Computed values

- Bi2Ti3 [#166]: PET-OMat-S (machine-learned potential) volume 21.8 Å3/atom
- α-Ca, +3% uniaxial deformation along [111]: SCAN density of states N(E) averaged over approximately EF ± 0.2 eV 1.157 states/eV per atom, mean carrier speed at the Fermi energy 4.557 10⁵ m/s, polarization-averaged intraband plasma energy 4.735 eV, unscreened plasma energy in the basal plane 4.798 eV, Drude ħω_p (c-axis component) 4.606 eV, mean ρ0 × λ over crystal directions 12.31 10⁻¹⁶ Ω m²